{"formula": "WSiC2", "sg": "P-4m2", "xc": "DFT-r2SCAN", "DOS near E_F (about ±0.2 eV) [states/eV per atom]": 0.661, "Fermi velocity averaged over the Fermi surface [10⁵ m/s]": 4.155}
{"formula": "ReMoS4", "sg": "P-6m2", "xc": "PBE+D3(BJ)", "DOS near E_F (about ±0.2 eV) [states/eV per atom]": 0.575}
{"formula": "Y3LiAg2Mg3", "sg": "Amm2", "xc": "DFT-PBEsol", "DOS near E_F (about ±0.2 eV) [states/eV per atom]": 0.887}
{"formula": "TaNb3As2P2", "sg": "Cm", "xc": "DFT-PBEsol", "DOS near E_F (about ±0.2 eV) [states/eV per atom]": 0.167}